Crystal  System  Theory  Remark  −k<sub>B</sub> d ln k<sub>des</sub>/d(1/T) of the gaseous product at 250 °C [eV]  lg(k<sub>des</sub>/s⁻¹) for gaseous product desorption, T = 250 °C
amorphous SiO<sub>2</sub> film surface with an areal OH density of 4.1/nm²  reaction O-H* + BCl3 → O-BCl2* + HCl, 1.45 nm² cell, gas at 10 Pa  transition-state theory on optB88-vdW//r2SCAN+rVV10  not checked against measurements; one patch of a glass that a learned potential made; the slab has a lower form  0.30  12.4
amorphous HfO2 with 6.7 OH per nm²  reaction [C4H4N]* + HfCp(NMe2)3 → NMe2* + [C4H4N]Hf(C5H5)(NMe2)2 (HfCp(NMe2)3 = (cyclopentadienyl)tris(dimethylamido)hafnium) at a full inhibitor layer of pyrrole (bound by pyrrole + OH* → C4H4N* + H2O; 3.3 per nm²), less one molecule per cell,, 1.19 nm² cell, gas at 10 Pa  transition-state theory on ωB97M-V//r2SCAN+rVV10  not checked against measurements; one patch of a glass that a learned potential made; with estimated vibrations  1.31  7.7
amorphous Si3N4 with 4.3 NH2 and 4.3 NH per nm², carrying the product of N-H* + Ru(C6H6)(chd) → N-Ru(C6H6)(chd·H)*  reaction Ru(C6H6)(chd·H)* + H2 → Ru(chd·H)(H2)* + C6H6 (with the co-reactant's H-H bond parted), 1.16 nm² cell, gas at 10 Pa  transition-state theory on ωB97M-V//r2SCAN+rVV10  not checked against measurements; its edge-sharing tetrahedra may be unusually reactive; one patch of a glass that a learned potential made; the precursor's own reaction is doubtful; the slab has a lower form  0.94  7.2